Computed values

Q: What does rev-vdW-DF2 give for an Au adatom on bare RuAl(110)?
A: The distance to the closest Al atom at the transition state for the easiest surface hop is 2.48 Å, the height above the topmost atom of the clean surface at the saddle point of the lowest-barrier hop is 2.10 Å, the atoms-in-molecules (AIM) charge at the saddle point of the minimum-barrier hop is -0.59 e and the absolute value of the Hirshfeld-projected spin moment on the adatom, easiest-hop TS is 0.00 Bohr magnetons.

Q: What does r2SCAN + one-dimensional multiphonon theory with HSE06 coupling give for the H-Si pair (H_i–Si_Al) in alpha-aluminum(III) oxide (R-3c, #167) (net spin 0 μB at charge +2 and 1 μB at charge +1) (remark: it has rearranged away from the named sites; one charge is never the lowest (negative U); the pair isn't bound at some charges; one vibration describes it poorly; from an extrapolated curve; other routes probably dominate; such values missed their lab check badly, and real capture can be far faster)?
A: The σn(T = 300 K) for direct multiphonon capture of an electron at a defect of charge +2 is 6.3e-17 cm².

Q: What does DFT-HSE06 give for Tc on Al's site in wurtzite AlN (P63mc) (charge +1, spin 1/2, about Cs symmetry)?
A: The total net spin on aluminum atoms is 0.05 electrons, the total net spin on nitrogen atoms is 0.15 electrons and the total net spin on technetium atoms is 0.80 electrons.

Task: estimate the HSE06 on r2SCAN geometries result for a Ga atom (bonded to 5 O at 1.83 to 2.17 Å) in amorphous In-Ga-O with In:Ga = 1:5 (defect-free, quenched sample 7) (remark: such values missed their lab check; a learned potential made the glass).
Answer: C_Q (e²qQ/h) of ⁷¹Ga 20.5 MHz

Q: What does RPBE on rescaled rev-vdW-DF2 geometries give for a substitutional palladium impurity on a host site 4.5 Å below the stepped (211) face of rhodium (remark: the same calculation in rev-vdW-DF2 missed its lab check on pure metals)?
A: The ΔE_sub (Pd from Pd(s), Rh to Rh(s)) is 0.31 eV.

Task: estimate the DFT-r2SCAN result for a Mg-on-Si substitution (MgSi) in 4H-carborundum (P6_3mc, #186) (4H polytype, charge -1, nearly C3v symmetry, local vibrational mode: the 4th highest of 4, mostly of atoms other than the defect's Mg, in a phonon gap).
Answer: kinetic energy fraction of the mode localized on a C neighbor at 2.15 Å from the defect Mg 0.60, modal KE fraction (nearby Si, maximum of 3 values) 0.08, modal KE fraction (nearby Si, 2nd highest value of 3) 0.07, fractional contribution of a nearby silicon atom to the kinetic energy of the mode (3rd highest of 3 such contributions) 0.07 and fractional contribution of the defect's magnesium atom to the kinetic energy of the mode 0.03

Task: estimate the optB88-vdW on rev-vdW-DF2 geometries result for an ordered monolayer of the amine C8H19N (R-NH2 → RNH2*, R = octyl) on clean Pd(111) single-crystal surface (4.36 molecules per nm², 2 per cell) (remark: not checked against measurements; r2SCAN+rVV10's magnetism here may be an artefact; noisy by about 0.05 eV).
Answer: substrate work function before coating 5.57 eV

Q: What does rev-vdW-DF2 give for MoF5* on Mo3Si(110) (Si-terminated) with 14.8 F per nm² pre-adsorbed (1.35 nm² cell) (remark: the surface itself rearranges; an adsorbed state may be short-lived; the layer has a lower arrangement that the search missed; may include a further rebuilding of the surface)?
A: The minimum bond length from adsorbed-species fluorine to surface molybdenum is 2.09 Å and the longest Mo-F bond length in the adsorbate is 2.10 Å.

Q: What does rev-vdW-DF2 give for IrCl(CO)3 adsorbed on Ir(111) precovered with 5.8 CH3 per nm² (1.03 nm² cell) (remark: an adsorbed state may be short-lived)?
A: The net charge of the adsorbed species by Bader analysis is -0.32 e, the ΔWF on adsorption is 0.32 eV and the ω_max of the adsorbate (harmonic) is 2030 cm⁻¹.

Task: estimate the optB88-vdW//rev-vdW-DF2 result for the surface reaction CH3OH* → CH2OH* + H* over Mo(110) in the presence of 2.3 adsorbed acac groups per nm² (1.75 nm² cell, acac: acetylacetonate) (remark: the same calculation in rev-vdW-DF2 missed its lab check on clean surfaces' barriers; the layer has a lower arrangement that the search missed; the barrier may be too high, as the path starts above the reactants' lowest state; any barrier to entering the layer is left out).
Answer: apparent activation energy relative to the gas-phase reactant 0.43 eV

Task: estimate the r2SCAN on HSE06 geometries result for the N-Li pair (NO–LiGa) in β-gallium sesquioxide (charge +1, spin 1, on the Ga site with 4 O at a mean 1.84 Å and the O site with 3 Ga at a mean 1.91 Å, about C1 symmetry, nucleus: Ga with 4 O at 1.83 to 1.85 Å, 3.99 Å from the atom with the most spin).
Answer: ⁶⁹Ga quadrupolar coupling constant CQ 16.4 MHz and integrated spin magnetization in the atom's Voronoi volume 0.002 electrons

Task: estimate the optB88-vdW//rev-vdW-DF2 result for the surface reaction NiCl2(ads) + BH2(ads) → NiCl(ads) + BH2Cl(ads) on Ni(111) (remark: this method puts whole depositions too far uphill).
Answer: reaction energy E_rxn, non-interacting separate adsorbates 0.49 eV

Q: What does rev-vdW-DF2 give for a single Zr-for-Co substitution 0.9 Å under the mixed Co–Si termination of CoSi(100) (Zr relaxes off the site) (remark: this method missed its lab check on pure metals; the clean slab may be magnetic; run without spin, though it may be magnetic; a host atom moved far off its site)?
A: The energy to replace one cobalt atom with zirconium, using solid zirconium and ferromagnetic solid cobalt as reservoirs is -0.24 eV.

Q: What does optB88-vdW//rev-vdW-DF2 give for the reaction Cu(Me-amd)* → Cu(CH3NC(CH3)NCH2)* + H* on Al-terminated θ-CuAl2(001) precovered with 6.8 CH3 per nm² (1.46 nm² cell, Me-amd: N,N'-dimethylacetamidinate) (remark: the same calculation in rev-vdW-DF2 missed its lab check on clean surfaces' barriers; the surface itself rearranges; the layer rearranges into a higher form than its reference, and a lower one may exist)?
A: The barrier height from the adsorbed reactant to the transition state is 1.56 eV, the apparent activation energy relative to the gas-phase reactant is -1.97 eV and the transition-state energy relative to that on the clean surface, both referenced to the gas phase is 1.88 eV.

Task: estimate the r2SCAN+rVV10 result for the band of the antisymmetric N-C stretch of CH3 bonded to N (mixed with the rock of CH3 bonded to N; the higher in wavenumber of 2 such; 2 modes per cell) at the reacting site after the step Hf(NMe2)4 → Hf(NMe2)3* + NMe2* on clean GaN(10-10) slab (1.0 nm² cell) (remark: the product may have lower forms).
Answer: lowest harmonic frequency in the band 1138 cm⁻¹ and maximum harmonic wavenumber among the band's modes 1149 cm⁻¹

Task: estimate the LAK on r2SCAN geometries result for a Zn atom (bonded to 4 O; 2.53 Å from the defect) at an O vacancy holding one H (charge -1; as H on metal; the missing O was bonded to 2 Ga and 1 Zn; nearest metals Ga at 1.8 Å, Ga at 1.8 Å, Zn at 2.4 Å, Zn at 3.0 Å and Zn at 3.3 Å) in amorphous Ga-Zn oxide (Ga:Zn = 1:1) (remark: such values missed their lab check; a learned potential made the glass; metals trap two of the electrons).
Answer: C_Q(⁶⁷Zn) -28.1 MHz